- the reaction MoO2(acac)2* + O* → MoO2(acac)* + CH3C(O)2CHC(CH3)O* on Mo(110) precovered with 4.6 O per nm², 1.75 nm² cell, acac: acetylacetonate: harmonic transition-state theory on r2SCAN+rVV10//rev-vdW-DF2 (remark: the same calculation in rev-vdW-DF2 missed its lab check on clean surfaces' barriers; the barrier may be too high, as the path starts above the reactants' lowest state; the path may rise further; only an estimate, as no saddle converged; may be too fast, as any rise to the separated fragments isn't counted) log10 of the forward rate constant in s⁻¹ (200 °C, per site at unit coverages) -18.5, log10 of the forward rate constant in s⁻¹ (300 °C, per site at unit coverages) -12.9, log10 of the forward rate constant in s⁻¹ (400 °C, per site at unit coverages) -9.0
- Rh(cyclo-CCHCHCHCH)(CH2CHCHCH2)* → Rh(CH2CHCHCH2)* + cyclo-CCHCHCHCH* on Rh(100): harmonic transition-state theory on rev-vdW-DF2 (remark: this method missed its lab check on barriers; an adsorbate's ring lies on the surface, and has nearly left its metal) log10 of the forward rate constant in s⁻¹ (200 °C) 3.9, log10 of the forward rate constant in s⁻¹ (300 °C) 5.4, log10 of the forward rate constant in s⁻¹ (400 °C) 6.5
- reaction (CH3)2NNH2* → N(CH3)2* + NH2* on Ru(0001) precovered with 1.3 cod per nm², 1.59 nm² cell, cod: 1,5-cyclooctadiene: harmonic transition-state theory on RPBE//rev-vdW-DF2 (remark: may be too fast, as any rise to the separated fragments isn't counted) log10 of the forward rate constant in s⁻¹ (200 °C) 11.0, log10 of the forward rate constant in s⁻¹ (300 °C) 11.4, log10 of the forward rate constant in s⁻¹ (400 °C) 11.7
- the reaction Ir(C2H4)2(Cp)* + H* → Ir(C2H4)2* + CpH* on Ir(211) precovered with 5.5 H per nm², 1.82 nm² cell: harmonic transition-state theory on rev-vdW-DF2 (remark: this method missed its lab check on clean surfaces' barriers; an adsorbate's ring lies on the surface, and has nearly left its metal; an earlier saddle may be higher; may be too fast, as any rise to the separated fragments isn't counted) log10 of the forward rate constant in s⁻¹ (200 °C, per site at unit coverages) 5.8, log10 of the forward rate constant in s⁻¹ (300 °C, per site at unit coverages) 7.1, log10 of the forward rate constant in s⁻¹ (400 °C, per site at unit coverages) 8.0